[DFT (r2SCAN)] Zr3ZnGa3 (Cmcm): shear modulus G = 71 GPa, modulus of elasticity in tension = 178 GPa
[DFT (r2SCAN)] V2Fe3Ge (P63/mmc): shear modulus G = 81 GPa, modulus of elasticity in tension = 200 GPa